[SevenNet-l3i5+D3(BJ) (machine-learned potential)] Ba₂HFCl₂ (P4̄m2) (remark: without LO-TO splitting): highest zone-center phonon = 900 cm-1
[optB86b-vdW] 1T-VS₂ (P3̄m1): density of states within about 0.2 eV of the Fermi level = 0.620 states/eV per atom, mean Fermi velocity = 2.905 10⁵ m/s, spin polarisation near the Fermi level = 6.28 %, largest spin moment on one atom = 0.555 μB